Simulation summary

Formula	Space group	Theory	Elastic constant C44 [GPa]	Poisson's ratio (Hill average)	Vickers hardness (empirical estimate) [GPa]	Longitudinal speed of sound in a polycrystal [km/s]	Transverse speed of sound in a polycrystal [km/s]	Elastic Debye temperature [K]
In4AlSb5	R3m	PET-OMat-S (machine-learned potential)	15.67	0.312	2.675	3.544	1.852	188.2